Formula	Symmetry	System	Theory	Remark	Formation energy per atom [eV per atom]
Zr4CoPt	#97	-	DFT (LDA)	doubtful: it includes the strain energy of another functional's geometry	-0.52
ScSeCl	Pmmn	sheet, 1 layer	rVV10	-	-1.91